Computed values

oxygen on a monolayer of Ir on Re(0001)
functional: PET-MAD (a learned potential)
O adsorption energy at 1/4 ML coverage: -2.56 eV
ΔE_ads(O, 1/4 → 1/2 ML): -2.06 eV
incremental adsorption energy of O from 1/2 to 1 ML coverage: -0.842 eV
perpendicular stretch frequency ν⊥ of O adatoms at 1/4 ML: 450 1/cm

S substituting for Si in plane 4 (site 8, 4 Si neighbors) at the a-Ti0.50Si0.50/Si interface, wide sample 9
functional: a tunnelling model on HSE06 + spin-orbit coupling
log10(ρc [Ω·cm²]): -9.37

S for Ge in plane 1 (site 3, with 2 Ge and 2 Si as neighbours) at a contact of amorphous Ti0.50(Si,Ge)0.50 on Si0.5Ge0.5, sample 7
functional: PET-MAD (a learned potential, unrelaxed)
dopant segregation energy referenced to the bulk: -0.586 eV

B substituting for Si in plane 5 (site 1, 4 Si neighbors) at the a-Ti0.50Si0.50/Si interface, sample 23
functional: HSE06 + spin-orbit coupling
dopant segregation energy referenced to the bulk: -0.551 eV
change in electron Schottky barrier height: 1.02 eV

(10-12) grain boundary of ruthenium
functional: DFT-r2SCAN
grain boundary energy: 1.00 J/m²
excess free volume: 0.0906 Å
area-specific resistance (ASR): 0.5595 fΩ m²

oxygen on a monolayer of Al on Ag on Pt(111) at -0.5% strain
functional: r2SCAN (our DFT code, free layers: 3, k points: 12, layers: 6, spin orbit: False)
O adsorption energy at 1/4 ML coverage: -4.39 eV
ΔE_ads(O, 1/4 → 1/2 ML): -4.83 eV

Σ5(210) GB in Cu
functional: PET-MAD (a learned potential)
grain boundary energy: 0.972 J/m²
excess free volume: 0.338 Å

In for Si in plane 1 (site 1, with 1 Ti and 4 Si as neighbours) at a contact of amorphous Ti0.50Si0.50 on Si, sample 10
functional: r2SCAN (VASP, relaxed, k points: 4, spin orbit: False)
dopant segregation energy referenced to the bulk: -0.84 eV
change in electron Schottky barrier height: 0.104 eV
volume change on adding the dopant: 9.36 Å^3

Ga substituting for Si in atomic layer 1 (site 1, coordinated by 1 Ti, 1 Ge and 3 Si) in sample 17 of an amorphous Ti0.50(Si,Ge)0.50 contact on Si0.5Ge0.5
functional: r2SCAN (VASP, relaxed)
dopant segregation energy referenced to the bulk: -0.774 eV
change in electron Schottky barrier height: 0.160 eV
volume change on adding the dopant: -0.322 Å^3

H3Sn-NH2 bond activation by insertion of SnHCl
functional: CCSD(T) (PySCF, jul-cc-pV(D+d)Z)
E_bind of the complex: 102.45 kJ mol⁻¹
barrier to insertion: -2.91 kJ mol⁻¹
energy of reaction: -88.33 kJ mol⁻¹

Ga substituting for Si in plane 5 (site 1, 4 Si neighbors) at the a-Ti0.50Si0.50/Si interface, sample 1
functional: DFT-r2SCAN
volume change on adding the dopant: 0.238 Å^3
residual energy after dopant removal: 0.00033 eV
magnitude of the residual volume change after removing the dopant: 0.044 Å^3

a-Ti0.33(Si,Ge)0.67/Si0.5Ge0.5 (contact sample 3, dopant: As on Ge, plane 3, site 3, NN: 3 Ge, 1 Si)
functional: a tunnelling model on r2SCAN (VASP, relaxed)
log10(ρc [Ω·cm²]): -9.54

Si migration via Si³⁺–O–Si⁴⁺ at the Si(110)/SiO2 interface (model C, crossing 13, Si–O–Si bond angle 136°) under +3.2% strain
functional: HSE06 (VASP, on relaxed structures, force limit: 0.02)
defect formation energy E_form, taking the atom in crystalline silicon as the reference: 2.49 eV
ΔE of the hop: 0.0698 eV

Mo Σ13(510) GB with substitutional S at the small-volume site
functional: LDA (SIESTA, on a learned potential's structure, basis: double-ζ polarised, mesh ang: 28, transmission mesh ang: 130)
area-specific resistance (ASR): 0.9391 fΩ m²

Se for Si in the film (site 29, with 7 Ti, 1 Ge and 1 Si as neighbours) at a contact of amorphous Ti0.50(Si,Ge)0.50 on Si0.5Ge0.5, wide sample 9
functional: r2SCAN (VASP, relaxed)
dopant segregation energy referenced to the bulk: -1.73 eV
change in electron Schottky barrier height: 0.000349 eV
volume change on adding the dopant: -0.483 Å^3

O adsorbed on monolayer Co on Cu/Ni(111)
functional: the mean of r2SCAN and BEEF-vdW
O adsorption energy at 1/4 ML coverage: -2.75 eV
ΔE_ads(O, 1/4 → 1/2 ML): -1.82 eV
incremental adsorption energy of O from 1/2 to 1 ML coverage: -1.29 eV
perpendicular stretch frequency ν⊥ of O adatoms at 1/4 ML: 490 1/cm
energy to exchange the top two layers with adsorbed oxygen: 0.40 eV/atom

O2 on 1/4 ML O/Au(111)
functional: PET-MAD (a learned potential)
activation barrier for dissociation of O2: 0.90 eV
E_ads(O2, dissociative): -0.251 eV

Σ13(510) GB in Mo with C_i (site 1) + C_i (site 2)
functional: PET-MAD (a learned potential)
E_seg per defect: -1.85 eV
grain boundary energy: -0.654 J/m²
excess free volume: 0.488 Å

Al substituting for Si in plane 2 (site 1, 4 Si neighbors) at the a-Ti0.33Si0.67/Si interface, sample 2
functional: HSE06 + spin-orbit coupling
dopant segregation energy referenced to the bulk: -0.45 eV
change in electron Schottky barrier height: 0.152 eV

Cu Σ11(113) GB + C_i (site 1, 2× supercell)
functional: r2SCAN (our DFT code, relaxing)
E_seg per defect: -0.874 eV
grain boundary energy: -0.3 J/m²
excess free volume: 0.310 Å

As migration along Te–Si⁴⁺–O (Te replacing O) at the Si(111)/SiO2 interface (model D, around site 14, Si–O–Si angles 133° and 164°)
functional: PET-MAD (a learned potential)
defect formation energy E_form, taking the atom in crystalline silicon as the reference: 0.391 eV
ΔE of the hop: 6.25 eV

substitutional phosphorus dopant at the a-Ti0.50(Si,Ge)0.50-on-Si0.5Ge0.5 contact (wide sample 3, atomic layer 5, Si site 3, neighbouring atoms: 1 Ge and 3 Si)
functional: a tunnelling model on r2SCAN (VASP, relaxed)
log10(ρc [Ω·cm²]): -9.33

interfacial P hop in Si(001)/SiO2 (model B, O-Si⁴⁺-O route around site 10, ∠Si-O-Si 137°/121°)
functional: r2SCAN (VASP, relaxed)
ΔE of the hop: 0.553 eV
diffusion barrier: 1.59 eV

Ru (10-11) grain boundary with C at interstitial site 1
functional: LDA (SIESTA, unrelaxed, basis: double-ζ polarised, mesh ang: 28, transmission mesh ang: 130)
area-specific resistance (ASR): 0.6374 fΩ m²

C diffusion via the Si²⁺-O-Si⁴⁺ pathway (across 26, ∠Si-O-Si = 159°) at the rough SiO2/Si(001) interface
functional: r2SCAN (CP2K, relaxed)
defect formation energy E_form, taking the atom in crystalline silicon as the reference: 3.70 eV
ΔE of the hop: 0.417 eV
diffusion barrier: 0.417 eV

O2 on Ir(111), bare
functional: PET-MAD (a learned potential)
activation barrier for dissociation of O2: 0.00 eV
E_ads(O2, dissociative): -5.49 eV

oxygen on Hf(0001)
functional: r2SCAN (our DFT code, free layers: 2, layers: 6, spin orbit: False, vacuum ang: 18)
remark: may be unconverged
Δφ(θ = 1/4 ML): -0.40 eV

Al hopping along O-Si⁴⁺-O at a Si(001)/SiO2 interface, model B (around 32: Si-O-Si 157° and 152°)
functional: PET-MAD (a learned potential)
defect formation energy E_form, taking the atom in crystalline silicon as the reference: 2.89 eV
ΔE of the hop: -0.0331 eV

Σ13(510) W GB (variant 2) with F_i in cavity 1
functional: PET-MAD (a learned potential)
E_seg per defect: -4.78 eV
excess free volume: 0.466 Å

Mo Σ3(111) GB with two O interstitials (sites 2 and 3)
functional: PET-MAD (a learned potential)
E_seg per defect: -2.45 eV
excess free volume: 0.806 Å

Sn for Si in plane 4 (site 1, with 4 Si as neighbours) at a contact of amorphous Mo0.33Si0.67 on Si, sample 3
functional: r2SCAN (VASP, relaxed, force limit: 0.01)
dopant segregation energy referenced to the bulk: 0.259 eV
change in electron Schottky barrier height: -0.0582 eV
volume change on adding the dopant: 6.60 Å^3

H3Si-OH bond activation by insertion of AlCl
functional: ωB97M-V (PySCF, def2-TZVPD)
E_bind of the complex: 30.02 kJ mol⁻¹
barrier to insertion: 46.82 kJ mol⁻¹
energy of reaction: -106.87 kJ mol⁻¹